First-principles data

The reaction SiH3CH3(g) + H* → SiH2CH3* + H2(g) (exchange with a surface group; the molecule's Si atom gives one of its own H atoms to the leaving group, and takes the surface's) at a surface Si atom on H-covered Si(110) (1.25 nm² cell) was studied in r²SCAN+rVV10, where its length of the new Si-Si bond in the product equals 2.36 Å and its length of the new silicon–hydrogen bond in the reaction product equals 1.49 angstrom.